DFT results

Crystal	Case	Theory	Remark	Result
amorphous oxide with a metal composition of In:Ga:Zn = 5:1:3	O atom (bonded to 3 In; 2.27 Å from the defect) at interstitial H (charge -1; as H on metal; nearest metals Zn at 1.7 Å, In at 1.9 Å, In at 2.7 Å, In at 3.3 Å and Ga at 3.3 Å)	HSE06 on r2SCAN geometries	such values missed their lab check; a learned potential made the glass; usually not the lowest form at this charge	quadrupole coupling C_Q of ¹⁷O 5.97 MHz
otherwise bare InN(10-10)	reaction GaCl2* → GaCl* + Cl* (decomposition of an adsorbed fragment; the group's Cl moves to a surface In atom that is three or more bonds from its site, and its Ga atom bonds to a surface N atom that is two bonds from its site) at two bonded surface atoms (In-H and N-GaCl2), 1.61 nm² surface cell	transition-state theory on RPBE//r2SCAN+rVV10	r2SCAN+rVV10 missed its lab check on barriers; the surface rearranged as it relaxed	log10 of the rate constant of crossing the barrier in s⁻¹ (from the start of the path, 400 °C) 11.7; log10 of the rate constant of crossing the barrier in s⁻¹ (from the start of the path, 550 °C) 11.9; log10 of the rate constant of crossing the barrier in s⁻¹ (from the start of the path, 700 °C) 12.1
amorphous In-Ga-Zn oxide (In:Ga:Zn = 2:3:1)	Ga atom (bonded to 4 O; 2.69 Å from the defect) at interstitial H (charge -1; as H on metal; nearest metals Ga at 1.7 Å, Zn at 1.8 Å, Ga at 2.7 Å, Ga at 3.1 Å and In at 3.2 Å)	r²SCAN	such values missed their lab check; a learned potential made the glass; usually not the lowest form at this charge	quadrupole coupling C_Q of ⁷¹Ga -14.7 MHz; field-gradient asymmetry η 0.72
silicon (amorphous, hydrogenated, 10 at.% H, cell formula H12Si108)	one Xe atom, static structure, most stable location in one simulation box, center-to-nearest-atom distance in undisturbed glass: 2.13 Å, shortest contact: Xe···H 2.62 Å	r2SCAN+rVV10	a learned potential made the glass	Bader charge of Xe 0.01 e; largest displacement of an atom of the glass 0.49 Å; strain energy of the glass 0.29 eV
bare Co(0001)	ordered monolayer of the thiol C12H10S (R-SH → RS* + ½ H2, R = biphenyl-4-yl), 4.76 molecules per nm², 2 per cell	rev-vdW-DF2	not checked against measurements; uncertain by about 0.2 μB	change in the ferromagnetic slab's spin moment on coating -0.5 μB per molecule
surface decomposition of MoOBr3* to MoBr3* + O* on the Si termination of Mo5Si3(110)	-	harmonic transition-state theory on RPBE//rev-vdW-DF2	-	log10 of the forward rate constant in s⁻¹ (200 °C) 9.9; log10 of the forward rate constant in s⁻¹ (300 °C) 10.4; log10 of the forward rate constant in s⁻¹ (400 °C) 10.8; log10 of the backward rate constant in s⁻¹ (300 °C, per site at unit coverages) -0.1
first transition state in the aqueous cleavage of the Ge-N bond of GeF3-NHGe(OH)3 (a cluster model of the oxidised surface of a nitride of Ge) by HF with H3O⁺	3 further explicit waters, etchant at 1 mol/L, its parts already together, associative path; at this point: Ge-O forms	ωB97M-V/SMD//B3LYP-D4	-	Ge-N Wiberg bond order (bond to the leaving group) 0.91; intrinsic atomic orbital charge on the central Ge 1.93 e; intrinsic atomic orbital charge on the leaving N -1.08 e
hydroxylated wurtzite ZnO(0001) (5.6 bridging OH/nm²)	surface O atom (bonded to Zn, and to Si of the adsorbate; accepting an H bond from O; 0.6 Å above the adsorbate-free surface's top heavy atom) beside reacted SiHCl3 (split into Cl2HSi (on O) and Cl (on Zn)), adsorbed at a surface density of 0.92 × 10¹⁴ per cm²	r2SCAN+rVV10	the slab has an unscreened polarization field; other products may be lower	bond length O-Zn 1.96 Å; bond length O-Si (to the adsorbate) 1.57 Å; hydrogen-bond length from H to its acceptor (accepted from O) 1.69 Å
an N vacancy with added 2 H near the interface of Si3N4 on Si(001)	0.3 Å into the amorphous Si3N4 from interface 1	HSE06	one site in one model; one charge is only metastable; the glass itself may hold the carrier; the passivant doesn't stay bonded at the defect; a nearby site is lower; a lower state of another sort isn't counted; includes a wider rearrangement of the stack; this method missed its lab check	transition level above valence band of Si (+1/0) 1.96 eV
MoBr4 adsorbed on Mo(110) precovered with 14.3 Al per nm²	1.12 nm² cell	RPBE//rev-vdW-DF2	the same calculation in rev-vdW-DF2 missed its lab check on clean surfaces; it may split as it lands	adsorption energy (negative if bound) -2.04 eV
OH-terminated α-cristobalite SiO2(101) with 4.9 single Si-OH groups per nm²	band of the antisymmetric Hf-Cl stretch of Cl bonded to Hf (one mode per cell) at the reacting site after the step Ge-O-H* + HfCl4 → Ge-O-HfCl3* + HCl (earlier: GeCl4 binds at O-H and loses Cl as HCl, then H2O replaces the grafted group's Cl with OH, releasing HCl (three times)), cell area 1.6 nm²	PBEsol	not checked against measurements; the product may have lower forms; less sure, as it couples to atoms that were held; rough, from few k-points	infrared intensity (per cell, summed over both in-plane directions) 80 km/mol
the reaction Ni(dmap)2(g) + 2 SiH4(g) → NiSi2(s) + Hdmap(g) + CH3N(CH3)CH2C(CH3)O(g) + 4 H2(g)	Hdmap: 1-dimethylamino-2-propanol, dmap: 1-dimethylamino-2-propoxide	ωB97M(2) with measured sublimation enthalpies and rev-vdW-DF2's formation energy of the solid	the same calculation in ωB97M-V missed its lab check	reaction enthalpy at 298 K -0.54 eV
bixbyite dysprosium oxide	Mg on the Dy site, Wyckoff 8a site, 6-fold coordinated by O, mean neighbour distance 2.28 Å	r²SCAN	-	unpaired electrons outside 4f shells (charge +3) 0.0
monoclinic zirconia	Ti on the Zr site next to an O vacancy, charge +1, spin 1/2, on the O site with 3 Zr at a mean 2.09 Å, about C1 symmetry, nucleus: Zr with 6 O at 2.00 to 2.25 Å, 3.59 Å from the atom with the most spin	HSE06	-	net spin on the atom (in its Voronoi cell) 0.017 electrons; net s spin on the atom (in its PAW sphere) 0.001 electrons; net d spin on the atom (in its PAW sphere) 0.009 electrons
non-crystalline In-Ga oxide of metal composition In:Ga = 1:2	O atom (bonded to 3 Ga; 2.90 Å from the defect) at an O vacancy holding two H (charge +2; as one H on metal and a hydroxyl; the missing O was bonded to 3 Ga; nearest metals Ga at 2.0 Å, Ga at 2.1 Å, Ga at 2.3 Å, Ga at 2.8 Å and Ga at 3.1 Å)	r²SCAN	such values missed their lab check; a learned potential made the glass	quadrupole coupling C_Q of ¹⁷O 4.26 MHz; field-gradient asymmetry η 0.43
amorphous oxide with a metal composition of In:Ga:Zn = 4:2:3	hydroxyl's H at interstitial H (charge -1; with two electrons trapped on metals)	r²SCAN	such values missed their lab check, which had only other elements; a learned potential made the glass; most sites may ionize in a larger cell; some sites include a lasting rearrangement of the glass; most sites are probably less stable than at charge +1	size of the quadrupole coupling C_Q of ²H (mean over 24 sites) 0.231 MHz; size of the quadrupole coupling C_Q of ²H (lowest of 24 sites) 0.117 MHz; size of the quadrupole coupling C_Q of ²H (highest of 24 sites) 0.290 MHz; scatter (1σ) of the size of the quadrupole coupling C_Q of ²H (over 24 sites) 0.049 MHz
surface-hydroxylated m-HfO2(-111) (2.3 OH_t and 2.3 OH_br per nm²)	surface Hf atom (bonded to 6 O, and to O of the adsorbate; 1.5 Å below the adsorbate-free surface's top heavy atom; one of 2 alike) beside intact adsorbed Ti(OiPr)4, adsorbed at a surface density of 0.57 × 10¹⁴ per cm²	r2SCAN ΔSCF on r2SCAN+rVV10 geometries	its lab check passed, but had no case like this; its calibration, in a metal, may not carry over; less sure for a transition metal in a compound	core-level Hf 4f7/2 binding energy (from the vacuum level of the adsorbate-free surface, calibrated to one measured line) 21.30 eV
bilayer of α-In2Se3-type Al2Se3 (fourfold side down) on α-In2Se3-type Al2Se3 (fourfold side up) in AcBbA CbBaC stacking	atomic planes listed from the bottom, A/B/C for anions and a/b/c for cations	optB86b-vdW	not checked against measurements	valence band maximum relative to the vacuum above -6.592 eV; conduction band minimum relative to the vacuum above -5.025 eV
non-crystalline In-Ga oxide of metal composition In:Ga = 2:1	O atom (bonded to 3 In and 1 Ga; 3.99 Å from the defect) at interstitial H (charge +1; as a hydroxyl; nearest metals In at 2.3 Å, In at 2.5 Å, In at 2.8 Å, In at 2.8 Å and In at 2.8 Å)	LAK on r2SCAN geometries	such values missed their lab check; a learned potential made the glass	quadrupole coupling C_Q of ¹⁷O -1.90 MHz
pair of neutral Ta and Pb atoms in vacuum	lowest-energy electronic solution found, vs. two non-interacting atoms	scalar-relativistic LDA	not checked against measurements; lacks spin-orbit coupling, which matters here	interaction energy (2 Å apart) 1.637 eV; interaction energy (2.2 Å apart) -1.756 eV; interaction energy (2.4 Å apart) -2.956 eV
Pd adatom on freestanding monolayer 1T-ZrSe2	-	HSE06	may be a broken-symmetry spin state; such sites, shapes and spins missed their lab check	net spin moment (charge +2) 2 μB
GaN(0001) with 75% of the surface Ga atoms terminated by OH and 25% by H2O, after adsorption of 7.6 HCl/nm²	1.05 nm² surface cell	r2SCAN+rVV10	a rebuilt layer, which a real surface needn't reach; the polar slab has an unscreened field; the starting surface has a lower form	mean Bader charge after the modification (surface N bonded to 1 H of the added atoms) -1.50 e; mean length of the intact back bonds to Ga before the modification (surface N bonded to 1 H of the added atoms) 1.937 Å; mean length of the intact back bonds to Ga after the modification (surface N bonded to 1 H of the added atoms) 1.940 Å
HF(aq) with H3O⁺(aq) cleaving the Si-Si bond of SiF2-Si on an edge of a ten-atom silicon cluster capped with H modelling a (100) surface	3 additional explicit water molecules, 1 M preassociated etchant, associative pathway	ωB97M-V/SMD//B3LYP-D4	this method missed its lab check; no saddle was found, so a constrained structure stands in for it	electronic energy of the second transition state relative to the separated reactants (Si-Si breaks) 20.6 kJ/mol
individual Pt atom on the (100) surface of Pd	-	transition-state theory on r2SCAN+rVV10 with PBEsol's prefactor	this method missed its lab check on barriers; the slab's magnetism may be an artefact	rate per path of hopping in the easiest direction (25 °C) 1.8e-07 s⁻¹; rate per path of hopping in the easiest direction (100 °C) 0.0012 s⁻¹; rate per path of hopping in the easiest direction (250 °C) 30 s⁻¹; rate per path of hopping in the easiest direction (400 °C) 7900 s⁻¹
gaseous MnCp(CO)(N2)⁺	sextet, cation of: carbonyl(cyclopentadienyl)(dinitrogen)manganese	ωB97X-D3(BJ)	a ground state's spin is unsure	Hirshfeld charge on the Mn atom 0.47 e; Hirshfeld charge on the cyclopentadienyl ligand 0.10 e; Hirshfeld charge on the carbonyl ligand 0.26 e; Hirshfeld charge on the dinitrogen ligand 0.16 e; Hirshfeld spin population on the Mn atom 4.52; Hirshfeld spin population on the cyclopentadienyl ligand 0.32
H3O⁺-mediated Si–Ge bond hydrolysis in Si(OH)3–GeH3 (SiGe cluster model) in aqueous solution	3 added explicit waters, c(etchant) = 1 mol/L, along the associative path	PBE0-D3(BJ)/SMD//B3LYP-D4	this method missed its lab check; in ωB97M-V/SMD it lies below a neighboring minimum, so is no barrier from that side; probably too high, as the hydronium must stay beside the bond	Gibbs energy of the third transition state relative to the separated reactants (3 H transfers, 25 °C) 91.2 kJ/mol
Zr segregant at the coincidence interface between Ir(111) and β-Si3N4(0001)	A = 1.60 nm² per solute, coincidence lattice of 25:3 surface meshes, azimuthal rotation 30°, Si3N4 strained by 3.2% and 3.2%	RPBE	not checked against measurements; an idealized interface, with no sites tried inside the Si3N4	segregation energy from a substitutional site in bulk Ir (negative if bound) (most stable site) -1.50 eV
bare Si(100), with buckled dimers (p(2×2))	one impact of a neutral 50 eV Ar atom, incident along the normal, on a line that passes 1.31 Å from Si 0.7 Å below the top and 0.90 Å from Si 1.4 Å below the top, slab at 0 K, at the moment of the greatest force on the projectile	r2SCAN molecular dynamics	one trajectory, not a mean	force on the projectile 44.9 eV/Å; distance from the projectile to the nearest Si atom 1.46 Å; kinetic energy of the projectile 16.05 eV
a-HfO2/a-SiO2 capacitor with TiN(001) top and bottom electrodes and an extra 1.7 O atoms per nm²	added Cl atom (bonded to 2 Hf at 2.35 to 2.51 Å and 1 Ti at 2.69 Å; 2.4 Å into the amorphous HfO2 from the electrode's outer plane) at Cl on O's site (2.4 Å into the amorphous HfO2 from the electrode's outer plane) in a stack	r2SCAN ΔSCF	atoms' shifts narrowly missed their lab check; one small model of the interface; the stack has a lower, rebuilt form; includes a wider rearrangement of the stack; the oxide's binding energies are probably too high	core-level Cl 2p3/2 binding energy (from the Fermi level, calibrated to one measured line) 200.61 eV
the aqueous oxidation of the Si-As bond of SiF3-AsH2 (a cluster model of arsenic-doped silicon) by H2O2	3 further explicit waters, etchant at 1 mol/L, multistep oxidation	r2SCAN-D4/SMD//B3LYP-D4	this method missed its lab check	Gibbs energy of the reactant complex relative to the separated reactants (25 °C) 31.2 kJ/mol; Gibbs energy of the first transition state relative to the separated reactants (Si-O forms and H transfer, 25 °C) 26.7 kJ/mol; Gibbs energy of the intermediate relative to the separated reactants (adduct, 25 °C) 19.7 kJ/mol; Gibbs energy of the second transition state relative to the separated reactants (As-O forms, Si-As breaks, O-O breaks and H transfer, 25 °C) 19.3 kJ/mol; Gibbs energy of the product complex relative to the separated reactants (25 °C) -378.6 kJ/mol
COOH adsorbed on a Ru(0001) slab already carrying 3.1 Me-amd per nm²	1.59 nm² cell, Me-amd: N,N'-dimethylacetamidinate	rev-vdW-DF2	this method missed its lab check on clean surfaces	formation energy (against H2O(g), CH4(g) and H2(g)) 1.21 eV
diffusion of the interstitial H along the (101) twin boundary in MnP-type NiSi	-	RPBE	not checked against measurements; some host atoms leave their sites in the lowest form	migration barrier (along [010]) 0.69 eV; migration barrier (along [-101]) 0.82 eV; migration barrier in the easiest direction minus the bulk's 0.43 eV; migration barrier in the easiest direction minus the bulk's, plus the segregation energy -0.25 eV